Computed values

HSE gives Na2HgSnS2Te2 [Fmm2] (+1.5% axial strain in the [001] direction) a volume of 32.6 A^3/atom.